Simulation summary

PBEsol on HSE06 geometries gives germanium at a substitutional site complexed with nitrogen at a substitutional site (GeSi–NSi) in elemental silicon-I (charge 0, spin 1/2, about C3v symmetry, nucleus: Si with 4 Si at 2.35 to 2.36 Å, 7.6 Å from the atom with the most spin, mean of 3 alike) (remark: sensitive to the k-mesh; the isotropic part lacks core polarization) a Fermi-contact hyperfine coupling a for silicon-29 of -6.12 MHz and an anisotropic part b of the silicon-29 hyperfine interaction (where A∥ = a + 2b) of -0.89 MHz.